Computed values

Formula, Case, Functional, Remark, Reaction energy (each species adsorbed separately) [eV]
CH₃C(O)CHC(CH₂)O ligand transfer from adsorbed Ru(CH₃C(O)CHC(CH₂)O)(acac) to the Ru(0001) surface leaving adsorbed Ru(acac), acac: acetylacetonate, optB88-vdW//rev-vdW-DF2, this method puts whole depositions too far uphill, 0.26